Simulation summary

We ran LAK + Boltzmann transport on L12 Al3Lu(111) with a flat, clean surface (primitive surface cell) (remark: the same calculation in r2SCAN missed its lab check on pure metals) and found that its diffusivity of surface scattering, 1 - p (0 if perfectly specular) is 0.647, its excess resistivity × film thickness per surface, thick-film limit is 14.30 μΩ cm nm, its 1 - p, unrelaxed (0 for a specular surface) is 0.669 and its resistivity size-effect coefficient per surface, Δρ × t, thick-film limit, diffuse limit (p = 0) is 22.10 μΩ cm nm.
We ran LAK + Boltzmann transport on fcc-Ir(100) with post-deposition-annealed O, 4.2 atoms/nm² placed at random (mean of 2 samples, 118 Å² surface cell) (remark: the same calculation in r2SCAN missed its lab check) and found that its diffusivity of surface scattering, 1 - p (0 if perfectly specular) is 0.686 and its excess resistivity × film thickness per surface, thick-film limit is 5.15 μΩ cm nm.
When bcc Mo(110) roughened by a two-layer-high mound of about one monolayer of its own atoms (112 Å² surface cell) is calculated with r²SCAN + Boltzmann transport (remark: this method missed its lab check), the diffusivity of surface scattering, 1 - p (0 if perfectly specular) is 0.768, the Δρ·d per surface, thick-film limit, averaged over current directions is 8.09 μΩ cm nm, the thickness-normalised excess resistivity Δρ·d for one surface of a thick film, current in the [001] direction is 9.43 μΩ cm nm and the thickness-normalised excess resistivity Δρ·d for one surface of a thick film, current in the [1-10] direction is 6.75 μΩ cm nm.
When P-3m1 Pt2Al3(01-12) roughened by a half-monolayer strip of its own atoms between two straight steps (steps about 17.9 Å apart, 151 Å² surface cell) is calculated with PBEsol + Boltzmann transport (remark: the same calculation in r2SCAN missed its lab check on pure metals), the diffusivity of surface scattering, 1 - p (0 if perfectly specular) is 0.564, the Δρ·d per surface, thick-film limit, averaged over current directions is 16.12 μΩ cm nm, the per-surface coefficient of the 1/thickness term in thick-film resistivity along [2-1-10], parallel to the step edges is 3.27 μΩ cm nm and the excess resistivity–thickness product per surface in the thick-film limit, with current along [01-1-1] normal to the step edges is 29.01 μΩ cm nm.